How well do first-principles methods describe barite-type EuSO4?

Density. Calculations give 5.36 g/cm³ with DFT (r2SCAN). Measurements give 5.38 g/cm³ (BaSO4 type, X-ray diffraction) and 5.409 g/cm³ (BaSO4 type, X-ray diffraction).